Calculated properties

crystal, space group, case, theory, remark, result
gallium(III) nitride, -, "Cd replacing Ga complexed with Ge replacing Ga, in its lowest form at each charge", DD-r2SCAN, not checked against measurements, (0/+) defect level above the top of the valence band 0.38 eV; pressure coefficient of the (+1/0) transition level relative to the valence band maximum -4 meV/GPa; d[E_C − ε(+1/0)]/dP 41 meV/GPa
cubic Y2O3, Ia-3, "Si on Y's site next to a vacancy of O, charge -1, on the Y site with 6 O at 2.25 to 2.33 Å, atom: Si with 2 O at 1.73 Å and 2 Y at 2.96 to 2.99 Å, part of the defect", PBEsol ΔSCF on r2SCAN geometries, such values missed their lab check; the frozen core may make Si's shifts 10 to 20% too large, Si 2p core-level shift with respect to Si_Y in the +1 charge state -2.66 eV
amorphous oxide with a metal composition of In:Ga:Zn = 2:1:3, -, "O atom (bonded to 2 In and 2 Zn; 3.96 Å from the defect) at interstitial H (charge +1; as a hydroxyl; nearest metals Zn at 2.2 Å, Zn at 2.4 Å, Zn at 2.4 Å, Zn at 2.5 Å and Zn at 3.2 Å)", LAK on r2SCAN geometries, such values missed their lab check; a learned potential made the glass; includes a lasting rearrangement of the glass, oxygen-17 quadrupolar coupling C_Q 2.68 MHz
ZnO (P63mc) with Mn on 6.25% of the Zn sites (2.6×10²¹ cm⁻³), -, "periodic array of neutral dopants, at the undoped r2SCAN lattice, no spin-orbit coupling", HSE06 on r2SCAN geometries, not checked against measurements, doping-induced conduction band edge shift (aligned at the host cores) 0.061 eV; unfolded spectral weight of the conduction band minimum 99 %; CBM weight on Mn 2.2 %; conduction band edge spin splitting (minority minus majority) 0.075 eV
the reaction PtCl2(CO)2* → PtCl2(CO)* + CO* on Si-terminated PtSi(011) (axes b < a < c) precovered with 5.7 I per nm², -, 1.58 nm² cell, r2SCAN+rVV10//rev-vdW-DF2, "the same calculation in rev-vdW-DF2 missed its lab check on clean surfaces' barriers; the surface itself rearranges; it may split as it lands; the layer rearranges into a higher form than its reference, and a lower one may exist; getting through the layer probably has a higher barrier; only an estimate, as no saddle converged", activation barrier relative to the adsorbed reactant 1.47 eV
BP (F-43m) with Si on 3.12% of the B sites (1.3×10²¹ cm⁻³), -, "periodic array of neutral dopants, at the undoped r2SCAN lattice, no spin-orbit coupling", DFT-r2SCAN, not checked against measurements, "change in VBM energy due to doping, with the host atom cores as reference -0.048 eV; unfolded weight at the valence band edge E_v 99 %; fraction of the valence band edge state on silicon 1.2 %; doping-induced conduction band edge shift (aligned at the host cores) -0.119 eV; unfolded spectral weight of the conduction band minimum 99 %; CBM weight on Si 3.3 %"
amorphous ternary oxide containing gallium and zinc in a mole ratio of 2 to 1, -, "O atom (neighbours Ga at 1.87 Å (which has 5 O), Zn at 1.89 Å (4 O), Zn at 1.91 Å (4 O)), defect-free, quenched sample 5, 1 eV broadening, energy scale calibrated to ZnO's measured peak", LAK with a full core hole on r2SCAN geometries, not checked against measurements; a learned potential made the glass, "oxygen K-edge photoabsorption cross section at peak 1 of 5 0.86 Mb; σ_peak (O K-edge, 2nd of 5 peaks) 0.89 Mb; σ_abs at the 3rd of 5 O K-edge peaks 0.52 Mb; σ_abs at the 4th of 5 O K-edge maxima 0.44 Mb; σ_abs at the 5th of 5 O K-edge maxima 0.37 Mb"
polar orthorhombic hafnium dioxide, #29, "N replacing O complexed with a H interstitial defect, charge +2, at a 3-fold site of O, C1 symmetry, local vibrational mode: the highest of 4, mainly a stretch of N-H", DFT-r2SCAN, -, kinetic energy distribution (KED) fraction for the H atom in the defect 0.94; kinetic energy distribution (KED) fraction for the N atom in the defect 0.06
"elementary step CO2* → CO* + O* on the Si-terminated ZrSi2(021) surface, axes c < a < b", -, -, rev-vdW-DF2, this method missed its lab check, "activation barrier relative to the adsorbed reactant 0.36 eV; E_a,app (from the gas-phase reactant) -0.43 eV"
zinc(II) oxide, -, "Ag replacing Zn complexed with the O vacancy, charge 0, spin 1/2, about Cs symmetry, nucleus: O with 4 Zn at 1.94 to 2.01 Å, 4.06 Å from the atom with the most spin, mean of 2 alike", r2SCAN on HSE06 geometries, this charge is never the stable one; in a test radical the isotropic part was over 25% off the all-electron value, a_iso(¹⁷O) -12.3 MHz; A_dip(¹⁷O) (A∥ = A_iso + 2A_dip) -4.46 MHz
bare Ru(0001), -, "ordered monolayer of C6H6O (R-OH → RO* + ½ H2, R = phenyl), 3.97 molecules per nm², 2 per cell", BEEF-vdW on rev-vdW-DF2 geometries, "this kind of calculation missed its lab check; such changes were mostly too negative; a ring has leant over, and binds through its carbons", change in work function after coating (Δφ) -0.81 eV
an O vacancy near the interface of Al2O3 on In-terminated InP(001), -, "5.8 Å into the amorphous Al2O3 from interface 1, the upper cation-terminated (001) face of InP against Al2O3, at a site bonded to 3 Al", DFT-HSE06, one site in one model; one charge is only metastable; this method missed its lab check, "E_t − E_v (+1/0), InP 1.90 eV; CTL (+1/0) depth below the InP CBM -0.58 eV; (+1/0) charge transition level above the a-Al2O3 VBM 3.35 eV; (+1/0) charge transition level below the CBM of amorphous Al2O3 2.08 eV"
"hydroxylated anatase TiO2(001), with 4.7 terminal OH per nm²", -, "band of the bend of OH bonded to Ti (mixed with the Ti-O stretch of OH bonded to Ti; the 2nd highest in wavenumber of 4 such; 2 modes per cell), 1.3 nm² cell", r2SCAN+rVV10, not checked against measurements; the real surface's full reconstruction is left out, IR band intensity per simulation cell (electric field along the surface normal) 21 km/mol
[Ti(C4H4O6)(H2O)4]⁺(aq), -, "octahedral, doublet, ligand bound by 1 alcohol O and 1 carboxyl O, protonated at alcohol O and carboxyl O; ligand, in any protonation state: L-tartrate", B3LYP-D4/C-PCM with no outer waters, -, internuclear distance between the most positively charged H and the O bonded to it 0.971 Å; ZPVE 501.0 kJ mol⁻¹; titanium coordination number (CN) 6
gas-phase ligand exchange W((CH3)3CN)2(N(CH3)2)2 + Si2H6 → WH((CH3)3CN)2(N(CH3)2) + CH3N(CH3)SiH2SiH3, -, -, ωB97X-D3(BJ), -, entropy change from separated reactants to the transition state on the singlet potential energy surface at 298 K and 1 bar -212.7 J/(mol K); ΔZPVE from the separated reactants to the singlet TS 12.0 kJ mol⁻¹
"a 4-atom Nb cluster on bare θ-TaN(0001), ending in Ta", -, unreacted with the surface, DFT-PBEsol, the same calculation in r2SCAN+rVV10 missed its lab check, energy difference between heaped or upright and flat-lying structures (former minus latter) 1.19 eV